## amorphous HfO2 bearing 6.7 OH groups per square nanometer, C atom (bonded to 3 H and N; one of 8 alike) of intact adsorbed Zr(NMe2)4, at a coverage of 0.84/nm²
r2SCAN ΔSCF on r2SCAN+rVV10 geometries results
remark: not checked against measurements; one small patch, and a learned potential made the glass; at best metastable, as a reacted form is lower; a bond of the surface opens
core-level C 1s binding-energy shift (relative to C bonded to 3 H and N in gaseous Zr(NMe2)4, a mean over 8 such atoms): -0.56 eV
initial-state part of the C 1s shift (relative to C bonded to 3 H and N in gaseous Zr(NMe2)4, a mean over 8 such atoms): 0.19 eV
final-state (screening) part of the C 1s shift (relative to C bonded to 3 H and N in gaseous Zr(NMe2)4, a mean over 8 such atoms): -0.75 eV